[DFT-PBEsol] thallium bismuth fluoride TlBiF4 (R-3m, #166): incompressibility = 52 GPa
[PET-OMAD-S (machine-learned potential)] rubidium tin magnesium telluride Rb2SnMg2Te4 (C2/m, #12): incompressibility = 20 GPa
[PET-MAD-S 1.6+D3(BJ) (machine-learned potential)] potassium gold iodide K5AuI4 (I4/mmm, #139): incompressibility = 13 GPa
[MACE-MPA-0+D3(BJ) (machine-learned potential)] SnGeTiO6 (P312, #149): incompressibility = 194 GPa
[DFT-PBEsol] Na2LiInBrCl5 (P1): incompressibility = 15 GPa
[PET-OMat-S (machine-learned potential)] Cd3Hg2SeTe4 (R3m): incompressibility = 34 GPa
[SevenNet-0 (machine-learned potential)] hafnium niobium carbide HfNb3C4 (Pm-3m, #221): incompressibility = 291 GPa
[DFT-PBEsol] ordered BeZnS0.5Te1.5 (Pmm2, #25): incompressibility = 61 GPa
[PET-OMat-S (machine-learned potential)] Zr3TaN4 (Pmm2): incompressibility = 252 GPa
[DFT-PBEsol] Ba2Cu2STe2 (C2/m): incompressibility = 46 GPa
[DFT-PBEsol] Hf-Pd-Al compound HfPd2Al (P6_3/mmc, #194): incompressibility = 170 GPa
[PET-OMAD-S (machine-learned potential)] Zr3BC3 (P4/mmm, #123): incompressibility = 192 GPa
[SevenNet-l3i5 (machine-learned potential)] Lu2Pt2Al (Immm): incompressibility = 117 GPa
[DFT-PBEsol] Mg2V4CN (P-3m1, #164): incompressibility = 130 GPa
[MACE-MPA-0 (machine-learned potential)] La2PdSn3 (Cm): incompressibility = 63 GPa
[DFT-PBEsol] Ni-Al compound NiAl4 (I4/mmm, #139): incompressibility = 103 GPa
[DFT-PBEsol] NaTlSe2S (Cm, #8): incompressibility = 23 GPa
[DFT-PBEsol] PbCd3Se2Te2 (Amm2): incompressibility = 39 GPa
[DFT-PBEsol] OsPSb (Pmn21): incompressibility = 178 GPa
[rVV10] ordered Hf0.5Zr0.5TaSe4 (C2/m, #12): incompressibility = 39 GPa
[SevenNet-l3i5 (machine-learned potential)] ordered MnCo2In2.5Ga0.5 (I4/mmm, #139): incompressibility = 107 GPa
[BLYP+D3] ordered Cs0.5K0.5Br (R-3m, #166): incompressibility = 14 GPa
[DFT-PBEsol] lanthanum hafnium carbide LaHfC (Pmmn, #59): incompressibility = 48 GPa
[DFT-PBEsol] tantalum niobium molybdenum phosphide TaNb2MoP4 (Pmm2, #25): incompressibility = 212 GPa